Computed values

crystal & symmetry & case & functional & mean C–Ga distance (defect C to 2 Ga neighbours) [angstrom] & total spin magnetic moment [μ_B] \\
\hline
β-Ga2O3 & C2/m & C on O's site next to a vacancy of O, charge -2, at a 4-fold site of O and a 3-fold site of O, C1 symmetry & DFT-r2SCAN & 1.901 & 0 \\